Simulation summary

Ca2Co2Ge2C [C2/m] | DFT (r2SCAN) (remark: metallic, and in good metals electrons carry most of the heat) | bulk over shear modulus: 1.56 | longitudinal sound speed: 5.42 km/s | transverse sound speed: 3.19 km/s | mean sound speed: 3.53 km/s | Debye temperature: 413 K | minimum lattice thermal conductivity: 1.0 W/(m K)